DFT results

Within rev-vdW-DF2, Ga substituting for one Cu atom at a depth of 3.6 Å in Cu(100) is found to have a height of Ga above the clean surface's top atoms of -3.52 Å, a displacement of Ga from the lattice site of 0.03 Å, a distance from Ga to the nearest Cu of 2.56 Å, a Bader charge of Ga of 0.26 e and a largest displacement of a host atom of 0.06 Å.

the Si-terminated tetragonal WSi2(112) surface with one Si atom at 4.4 Å depth replaced by Ga was studied in rev-vdW-DF2, where its height of Ga above the clean surface's top atoms equals -4.38 Å, its displacement of Ga from the lattice site equals 0.04 Å, its distance from Ga to the nearest Si equals 2.62 Å, its distance from Ga to the nearest W equals 2.64 Å, its Bader charge of Ga equals 0.12 e and its largest displacement of a host atom equals 0.24 Å.

one Ga atom in Mo(111) (substitutional site, top surface layer) was studied in rev-vdW-DF2, where its height of Ga above the clean surface's top atoms equals 0.15 Å, its displacement of Ga from the lattice site equals 0.15 Å, its distance from Ga to the nearest Mo equals 2.66 Å, its Bader charge of Ga equals -0.21 e and its largest displacement of a host atom equals 0.07 Å.